{"compound": "C6H8As2", "space_group": "#14", "system": "at 8 GPa", "method": "r2SCAN+D3(BJ)", "longest H–neighbour distance in the first coordination sphere [Å]": 1.088, "volume change [%]": -23.83}